HSE06 run on a Si dangling bond (backed by three O) near the interface of SiO2 on Si(001) (model 2), 2.6 Å into the amorphous SiO2 from interface 1, total charge 0, reaction: Si-F + H2O → Si-OH + HF (remark: one path at one site in one model; not checked against measurements) finished: forward barrier = 1.62 eV, reverse barrier = 0.84 eV, reaction energy (final less initial state) = 0.78 eV
r2SCAN run on Mo3Al (Pm-3n), vacancy-mediated Be diffusion, starting from an Be_Mo–V_Mo pair, whose minimum-energy arrangement puts Be on the Al sublattice finished: Bader charge of Be (in the lowest state) = 0.62 e, magnetic moment of Be (in the lowest state) = 0 μB, relaxation volume (in the lowest state) = -7.8 Å³, shortest Be-Al distance (in the lowest state) = 2.62 Å, shortest Be-Mo distance (in the lowest state) = 2.64 Å
HSE06 run on C on Ga's site with added H near the interface of Al2O3 on cation-terminated In0.5Ga0.5As(001), 2.9 Å into the In0.5Ga0.5As from interface 1, the upper cation-terminated (001) face of In0.5Ga0.5As against Al2O3 (remark: one site in one model; includes a wider rearrangement of the stack; the defect moves or rebonds away from this site; not checked against measurements) finished: passivation reaction energy (negative if exothermic) exchanging atoms with H2 molecules (Fermi level at mid-gap of In0.5Ga0.5As) = -1.02 eV
r2SCAN ΔSCF on r2SCAN+rVV10 geometries run on a-Ta2O5 functionalized with OH at 4.7 groups/nm², O atom (bonded to Mo) of intact adsorbed MoO2Cl2, θ = 0.79 nm⁻² (remark: not checked against measurements; one small patch, and a learned potential made the glass; the surface is metastable, as it has a lower form) finished: core-level O 1s binding-energy shift (relative to O bonded to Mo in gaseous MoO2Cl2) = -2.25 eV, initial-state part of the O 1s shift (relative to O bonded to Mo in gaseous MoO2Cl2) = -0.71 eV, final-state (screening) part of the O 1s shift (relative to O bonded to Mo in gaseous MoO2Cl2) = -1.54 eV
LAK on r2SCAN geometries run on a-In–Ga–Zn–O with cation ratio In:Ga:Zn = 2:1:3, In atom (bonded to 4 O; 3.95 Å from the defect) at an O vacancy (charge +2; the missing O was bonded to 3 In and 1 Ga; nearest metals In at 2.2 Å, In at 2.3 Å, In at 2.5 Å, Ga at 2.6 Å and Ga at 3.1 Å) (remark: such values missed their lab check, which had only other elements; a learned potential made the glass) finished: quadrupole coupling C_Q of ¹¹⁵In = 269 MHz
PBEsol on r2SCAN+rVV10 geometries run on a shorted capacitor of polar (Pca21) Hf0.5Zr0.5O2 (001) between O-ended RuO2(100) electrodes, 8 cation planes thick, ordered alloy, rutile RuO2 strained to fit the film, abrupt single-domain model, polarization counted from cubic fluorite, with 1/2 O removed and 1/2 N added for each outermost cation at its top interface (remark: not checked against measurements; an electrode reconstructed; sensitive to spin) finished: difference between the polarities in the two interfaces' mean electron barrier (polarized up minus down) = 0.42 eV
DD-r2SCAN + one-dimensional multiphonon theory with HSE06 coupling run on sapphire (Al2O3), Ge atom occupying an Al lattice site, net spin moment: 1 μB for charge 0, 0 μB for charge -1 (remark: one charge is never the lowest (negative U); such values missed their lab check badly, and real capture can be far faster) finished: direct multiphonon capture cross-section at 300 K (electron capture at charge 0) = 7.4e-18 cm²
rev-vdW-DF2 run on CHCCCH adsorbate on Ir(100) (remark: this method missed its lab check) finished: adsorption energy (negative if bound) = -5.17 eV, formation energy (against CH4(g) and H2(g)) = 3.68 eV
HSE06 run on AlN, pair made of a Hf atom occupying an Al lattice site and a Hf atom occupying an Al lattice site, minimum-energy configuration at every charge state (remark: not checked against measurements) finished: lowest principal value of the elastic dipole (positive if it expands the crystal) (charge +1, Fermi level at the valence band top) = 20.3 eV, middle principal value of the elastic dipole (positive if it expands the crystal) (charge +1, Fermi level at the valence band top) = 23.1 eV, highest principal value of the elastic dipole (positive if it expands the crystal) (charge +1, Fermi level at the valence band top) = 24.7 eV
DD-r2SCAN run on α-quartz SiO2 (P3221), pair made of an O monovacancy and an interstitial H atom, net spin moment: 1 μB for charge 0, 0 μB for charge -1, metastable defect configuration for charge 0 (remark: one charge is never the lowest (negative U); one vibration describes it poorly; such values missed their lab check) finished: Huang Rhys factor (charge 0, from the geometry of charge -1) = 79, effective phonon energy (charge 0, along the 0/-1 configuration coordinate) = 28 meV, Huang Rhys factor (charge -1, from the geometry of charge 0) = 69, effective phonon energy (charge -1, along the 0/-1 configuration coordinate) = 37 meV, emission width at 0 K (hole capture at charge -1) = 0.56 eV
ωB97M-V//r2SCAN+rVV10 run on clean InP (110) facet, reaction H2Se(g) → SeH* + H* (dissociative adsorption; SeH goes to the In atom and H to the P atom) at two bonded surface atoms (bare In and bare P), 1.47 nm² supercell (remark: not checked against measurements) finished: adsorption energy before reaction (negative if bound) = -0.77 eV, reaction energy (from the separated reactants to the product) = -1.41 eV
rev-vdW-DF2 run on reaction Ru(CH2CHCH2)2(cod)* → Ru(CH2CHCH2)(cod)* + CH2CHCH2* on Ru(0001) precovered with 10.1 H per nm², 1.59 nm² cell, cod: 1,5-cyclooctadiene (remark: this method missed its lab check on clean surfaces' barriers; the search may have missed a lower arrangement of the layer; any barrier to entering the layer is left out) finished: energy of the transition state relative to the gas-phase reactant = -0.59 eV
binary-encounter-Bethe (BEB) theory on G0W0 levels//ωB97X-D3(BJ) run on gaseous CH2=C=CH2, name: allene (remark: not checked against measurements) finished: electron-impact ionization rate coefficient (Maxwellian electrons, kT = 2 eV) = 2e-16 m³/s, electron-impact ionization rate coefficient (Maxwellian electrons, kT = 3 eV) = 1.6e-15 m³/s, electron-impact ionization rate coefficient (Maxwellian electrons, kT = 5 eV) = 1e-14 m³/s, electron-impact ionization rate coefficient (Maxwellian electrons, kT = 10 eV) = 5.3e-14 m³/s
harmonic transition-state theory on RPBE//rev-vdW-DF2 run on reaction CoCp(CO)2* + H* → Co(CO)2* + CpH* on Si-terminated CoSi2(111) precovered with 8.1 H per nm², supercell area of 1.49 nm² (remark: the layer has a lower arrangement that the search missed; the saddle has no imaginary mode on a rigid slab; a lower path, on which other bonds change too, may exist; the barrier may be too low, as DFT didn't follow the whole path; a lower path may have been missed; DFT didn't follow the whole path; may be too fast, as any rise to the separated fragments isn't counted) finished: log10 of the forward rate constant in s⁻¹ (200 °C, per site at unit coverages) = -11.6, log10 of the forward rate constant in s⁻¹ (300 °C, per site at unit coverages) = -7.4, log10 of the forward rate constant in s⁻¹ (400 °C, per site at unit coverages) = -4.4
DD-PBE0 on r2SCAN geometries run on La interstitial in a-HfSiO4, +1 charge state, Fermi level at the middle of the gap, averaged over supercells using the most stable site in each (remark: not checked against measurements; a learned potential made the glass) finished: solution energy (against a free La atom) = -7.22 eV
transition-state theory on r2SCAN+rVV10 run on a-Nb2O5, reaction Nb-O + NH3 → Nb-NH2 + H-O of one molecule with one Nb-O bond, one representative site, d(Nb–O) = 2 Å, ∠Nb–O–Nb = 148°, attacked Nb bound to 6 O, leaving O to 2 Nb (remark: not checked against measurements; a learned potential made the glass; other bonds change too; may be several orders of magnitude too high; the search is unsure in glasses with a metal; includes the molecule's move from another atom, where it may react more easily; the attacked bond doesn't fully break; no tunnelling or back reaction) finished: log10 of the rate constant in s⁻¹ (once the molecule is beside the bond, 25 °C) = -25.5